DFT (LDA) run on trigonal B5N8Sb3 (space group P3m1) (remark: doubtful: it includes the strain energy of another functional's geometry) finished: formation energy = 0.0 eV per atom
DFT (LDA) run on hexagonal MoPtSe4 (space group P-6m2) (remark: doubtful: it includes the strain energy of another functional's geometry) finished: formation energy = -0.3 eV per atom
PET-OMAD-S+D3(BJ) (machine-learned potential) run on trigonal GaIn3SSe3 (space group P3m1) finished: formation energy = -0.5 eV per atom
MACE-MPA-0 (machine-learned potential) run on tetragonal Cd2N2Zn (space group I4/mmm) finished: formation energy = 0.4 eV per atom